Calculated properties

At the DFT (PBEsol) level, ScY3Sb4 in Pm-3m, cubic shows a computed band gap of 0.00 eV.

According to DFT (PBEsol), AlCuIr in F-43m, cubic has a lowest optical phonon at the zone centre (negative if imaginary) of 179.5 cm⁻¹.

According to DFT (PBEsol), SrZn2N2 in P-3m1 has a volume of 13.3 Å³/atom.

According to PBE+rVV10L, AlBNAs in R3m, rhombohedral has a bulk modulus of 147 GPa.